Computed values

Within r2SCAN+SOC, the (10-11) facet of rhombohedral Ba₄Zn₂In (R-3m) (thickness t = 4.9 Å) is found to have a specific surface energy of 0.40 J/m².

The (0001) surface of Fr2RbSb (P63/mmc) (12.0 Å film) was studied in GGA-PBEsol, where its specific surface energy equals 0.12 J/m².

The (001) facet of orthorhombic La₃PAs₂ (Immm) (thickness t = 6.4 Å) was studied in GGA-PBEsol, where its specific surface energy equals 1.26 J/m².

Within SCAN+rVV10, the (110) facet of tetragonal V₄Mo₅ (I4/mmm) (thickness t = 12.9 Å) (remark: doubtful: it includes the strain energy of another functional's geometry) is found to have a specific surface energy of 3.12 J/m².

Within HSE, the (101) facet of tetragonal La₂Hf₂O₅Se₂ (I4/mmm) (thickness t = 4.0 Å) is found to have a specific surface energy of 0.80 J/m².

Within GGA-PBEsol, the (110) facet of orthorhombic La₂AgCu (Pmc2₁) (thickness t = 3.7 Å) is found to have a specific surface energy of 1.16 J/m².

The (001) facet of pseudo-scheelite CsO₄I (thickness t = 7.2 Å) was studied in WC (remark: doubtful: it includes the strain energy of another functional's geometry), where its specific surface energy equals 0.12 J/m².

Within GGA-PBEsol, the (110) facet of tetragonal ScZr₄In₅ (P4/mmm) (thickness t = 8.8 Å) is found to have a specific surface energy of 1.36 J/m².